TlAu2ScCl6 (space group C2/m) was studied in HSEsol, where its volume equals 32 Å³/atom.
Within DFT-r2SCAN, ordered Mg0.25Cd0.25Zn0.5P(100) (space group P21) is found to have a surface energy of 0.7 J/m2.
Within DFT-r2SCAN, Ta2Zr2Hf2O13 (space group C2/m) is found to have a bulk modulus of 193 GPa.
SrCuAsH (space group P4/nmm) was studied in r2SCAN+rVV10, where its shear modulus equals 32 GPa and its Young's modulus equals 80 GPa.
AlGaAgLiO4 (space group Pc) was studied in DFT-HSE06, where its calculated least direct gap equals 3.22 eV.
Within DFT-r2SCAN, HfAl4C4 (space group R3m) is found to have a magnetic moment of 0.0 μB/atom.
Within r2SCAN+rVV10, BiSbPo (space group P3m1) is found to have a density of 8.65 g/cm³, an energy above competing phases of 13 meV/atom, a cohesive energy of 2.68 eV/atom and a states at Fermi level of 0.037 per eV per atom.
AlSnSbO6 (space group P312) was studied in DFT-r2SCAN, where its density equals 6.29 g/cm³, its energy above competing phases equals 44 meV/atom and its cohesive energy equals 5.06 eV/atom.
Ti8C3N4 (space group C2/m) was studied in DFT-r2SCAN, where its volume equals 10 Å³/atom.
Rh2Ru2SrB4 (space group P-4) was studied in DFT-r2SCAN, where its magnetic moment equals 0.0 μB/atom.
anatase (TiO2) was studied in r2SCAN with the gap of HSE06, with independent particles, where its film's extinction coefficient k at 532 nm equals 0.00 and its film's refractive index n at 532 nm equals 2.40.
Within HSE06, on the structure from r2SCAN+U, of the electrons alone, at long wavelengths, V2CrAlO8 (space group C2/m) is found to have a birefringence of 0.079 and a refractive index of 2.038.
Mo6ZrS8 (space group P1) was studied in DFT-HSE06, where its calculated band gap equals 1.1 eV.
Na7Sr8Mg9 (space group P-3m1) was studied in DFT-r2SCAN, where its density equals 2.00 g/cm³, its energy above competing phases equals 28 meV/atom, its cohesive energy equals 1.59 eV/atom and its states at Fermi level equals 0.75 per eV per atom.
Within DFT-HSE06, Cu3PaSe4 (space group P-43m) is found to have a calculated least direct gap of 1.40 eV, a calculated band gap with spin-orbit coupling of 1.34 eV, a density of 5.73 g/cm³ and an energy above competing phases of 185 meV/atom.
Within DFT-r2SCAN, Be3ZnSe4(100) (space group P-43m) is found to have a surface energy of 0.8 J/m2.